DFT results

* orthorhombic bromosilane (SiH3Br) (No. 36): MACE-MPA-0+D3(BJ) (machine-learned potential) wavenumber of the lowest-lying optical phonon at the Brillouin zone centre (negative if imaginary) 58.66 cm^-1